Calculated properties

[PET-OMat-S (machine-learned potential)] GaIr2Zr (#139): lowest optical phonon frequency at Γ (imaginary shown as negative) = 116.8 cm⁻¹